Compound	Case	Method	Si-Si bond length of the newly formed bond in the product [angstrom]	Product-state bond length of the newly formed Cl–Si bond [angstrom]
otherwise H-covered 3C-SiC(001)-2×1	reaction SiCl3CH3(g) → SiCl2CH3* + Cl* (dissociative adsorption) at the two atoms of one dimer (bare Si and bare Si), surface supercell of 1.52 nm²	r²SCAN+rVV10	2.42	2.06